Computed values

Crystal, System, Method, Isotropic ¹³C hyperfine coupling constant [MHz], b(¹³C) (where A∥ = a + 2b) [MHz], Voronoi spin population of the atom [electrons]
4H-carborundum, "Cl dopant on a C site neighboring a vanadium dopant on a Si site, 4H polytype, charge -1, spin 3/2, on the hexagonal site of C and the hexagonal site of Si, about Cs symmetry, nucleus: C with 4 Si at 1.87 to 1.90 Å, 3.3 Å from the atom with the most spin, mean of 2 alike", DD-PBE0 on HSE06 geometries, 5.58, 1.07, 0.028